DFT results

FeAsSe (P21/c), (010) surface, 14.5 Å film | HISS | calculated smallest direct gap: 1.236 eV [experimental value: bulk FeAsSe (arsenopyrite type, P21/c): band gap = 0.6 eV (ceramic, thermal gap, from data at 600-900 K, resistivity versus temperature)]
magnesium cyanamide (R3̄m) | HISS | calculated smallest direct gap: 6.479 eV
Ba₂CaO₆Se(110) (Fm3̄m), thickness t = 5.8 Å | HISS+SOC | calculated smallest direct gap: 3.792 eV
ScAgSe2 (P-3m1), (10-10) surface, 6.7 Å film | hybrid DFT (HSE06) | calculated smallest direct gap: 2.320 eV
CdHg₂Se₂Te(100) (Cmc2₁), thickness t = 6.6 Å | hybrid DFT (HSE06) | calculated smallest direct gap: 2.227 eV
GaAl3As3Sb (P3m1), (11-20) surface, 8.2 Å film | DFT-LDA | calculated smallest direct gap: 1.487 eV
Cu₂Se₄SnTl₂(110) (Fmm2), thickness t = 12.0 Å | DFT (r2SCAN) | calculated smallest direct gap: 0.822 eV
titanium dichloride (C2/m), 2D slab, 2-layer slab | HSEsol | calculated smallest direct gap: 0.995 eV
AsNSr₂Zn (P2₁/m) | MS-PBEl | calculated smallest direct gap: 1.042 eV
okayamalite (B₂Ca₂O₇Si), (100)-oriented surface, thickness t = 7.1 Å | HSEsol | calculated smallest direct gap: 6.064 eV
lithium hexafluorostannate(001) (P4₂/mnm), thickness t = 9.2 Å | DFT (r2SCAN) | calculated smallest direct gap: 6.355 eV
Ag₂BaGeS₄ (I222) | HISS | calculated smallest direct gap: 2.351 eV